Calculated properties

## CsRbNaAlH6 (F-43m, cubic), +1% biaxial strain parallel to (001), zero out-of-plane strain
DFT-r2SCAN results
average nearest-neighbour interatomic distance: 2.100 Å
shortest Al–neighbor distance in the first coordination shell: 1.789 Å
longest Al–neighbour distance in the first coordination sphere: 1.791 Å

## CaHfIr2Al (I-4m2)
DFT (LDA) results
heat of formation: -0.8 eV/atom

## HfTiZrPd (P4mm, tetragonal)
DFT-PBEsol results
density of states within about 0.2 eV of the Fermi energy: 0.891 states/eV per atom
average v_F: 3.100 10⁵ m/s
G_VRH: 50.67 GPa
E_VRH: 134.5 GPa
elastic stiffness coefficient c11: 202.3 GPa
elastic stiffness coefficient c12: 85.42 GPa

## CsK3H4 (I4/mmm, tetragonal)
DD-r2SCANH results
theoretical energy gap: 5.3 eV

## KAgHfF6 (P312, trigonal)
DFT-PBEsol results
bulk modulus B_0: 22 GPa

## CsAuS2 (P4/mbm)
DFT-PBEsol results
bulk modulus B_0: 26 GPa

## Au2Ga2S3Se (C2, monoclinic)
DFT-r2SCAN results
remark: doubtful: this method may have relaxed the cell to another structure than the given one
theoretical energy gap: 1.8 eV

## LiYCl4 (C2/m, monoclinic), uniaxially strained by +2% along [010]
HSE06+D3 results
unit-cell parameter a: 13.61 Å
lattice parameter b: 3.990 Å
cell length c: 6.558 Å
mass density: 2.528 g/cm³
average nearest-neighbour interatomic distance: 2.608 Å
shortest Li–neighbor distance in the first coordination shell: 2.627 Å

## ZrWO4 (Pc, monoclinic)
DFT-PBEsol results
heat of formation: -2.6 eV/atom

## CaMg3Au4 (P4/mmm)
DFT-r2SCAN results
theoretical energy gap: 0.0 eV

## BaIn2Se4 (I422, tetragonal)
MACE-MPA-0 (machine-learned potential) results
heat of formation: -1.0 eV/atom

## Ag2AlBSe4 (I-4, tetragonal)
DFT-r2SCAN results
average electron effective mass: 0.16 mₑ

## HgZn2S3 (P63mc, hexagonal)
DFT-r2SCAN results
hole eff. mass (directional harmonic avg.): 0.428 mₑ

## Ca2ScNbO6 (R-3, rhombohedral)
DFT-HSE06 results
lowest optical-branch frequency at the BZ center (negative for an imaginary mode): -95.93 cm⁻¹

## Fr2Li3I5 (C2/m, monoclinic)
PET-MAD-S 1.6+D3(BJ) (machine-learned potential) results
bulk modulus B_0: 13 GPa

## Zr2NbAg (P4/mmm, tetragonal)
DFT-PBEsol results
θ_D from the mean sound velocity: 260.0 K

## V2W (I4/mmm, tetragonal)
DFT-PBEsol results
bulk modulus B_0: 233 GPa

## W3MoS2Se6 (P3m1, trigonal), (0001) plane strained biaxially by -0.75%
r2SCAN+D3(BJ) results
theoretical minimum direct energy gap: 0.895 eV

## Sc3ZnGa3Ge2 (P-62m, hexagonal)
MACE-MPA-0 (machine-learned potential) results
elastic stiffness coefficient c44: 50.96 GPa
Poisson's ratio (Voigt–Reuss–Hill average): 0.321
longitudinal sound velocity v_l (polycrystalline): 4.792 km/s
v_t (polycrystal): 2.461 km/s
θ_D from the mean sound velocity: 313.3 K

## Hf3ZrSb2 (C2/m, monoclinic)
DFT-r2SCAN results
theoretical energy gap: 0.0 eV

## Hf3ZrS8 (P-3m1, trigonal)
PET-OMat-S+D3(BJ) (machine-learned potential) results
remark: without LO-TO splitting
top zone-centre optical mode: 333 cm⁻¹

## YNiAs (P63/mmc, hexagonal)
TPSS results
density of states within about 0.2 eV of the Fermi energy: 0.423 states/eV per atom

## CdSc3N (Pm-3m, cubic)
optB88-vdW results
lowest optical-branch frequency at the BZ center (negative for an imaginary mode): 133.4 cm⁻¹

## Cd2SnSiAs4 (I-4)
DFT-r2SCAN results
bulk modulus B_0: 61 GPa

## SrMg2InSn (I4mm, tetragonal)
DFT-r2SCAN results
unit-cell parameter a: 4.708 Å
cell length c: 12.60 Å
mass density: 4.395 g/cm³
average nearest-neighbour interatomic distance: 3.023 Å

## Cs2SeBr6 (Fm-3m, cubic)
mBEEF results
theoretical energy gap: 2.4 eV

## delafossite YCuO2 (R-3m, rhombohedral)
DFT-HSE06 results
theoretical energy gap: 4.0 eV
experiment: YCuO2 (phase not stated): optical gap = 3.5 eV

## Ca2BiBr (R-3m, rhombohedral)
DFT-r2SCAN results
theoretical energy gap: 1.0 eV

## Zn2Cd2OTe3 (C2)
MACE-MPA-0 (machine-learned potential) results
volume per atom: 27 Å³/atom

## Sc3CuAl3Ge2 (P-62m, hexagonal)
PET-OMAD-S (machine-learned potential) results
elastic stiffness coefficient c44: 72.19 GPa
Poisson's ratio (Voigt–Reuss–Hill average): 0.269
longitudinal sound velocity v_l (polycrystalline): 5.912 km/s
v_t (polycrystal): 3.322 km/s
θ_D from the mean sound velocity: 429.1 K

## FrLuSe2 (R-3m, rhombohedral), +1.6% biaxial strain parallel to (10-10), zero out-of-plane strain
DFT-PBEsol results
energy relative to the unstrained structure: 4.785 meV atom⁻¹
mean in-plane stress σ_∥ (positive = tensile): 1.494 GPa

## Ru3Al5 (I4mm)
DFT-PBEsol results
density of states within about 0.2 eV of the Fermi energy: 0.346 states/eV per atom
G_VRH: 87.97 GPa
E_VRH: 224.9 GPa
Poisson's ratio (Voigt–Reuss–Hill average): 0.278
longitudinal sound velocity v_l (polycrystalline): 6.618 km/s
v_t (polycrystal): 3.668 km/s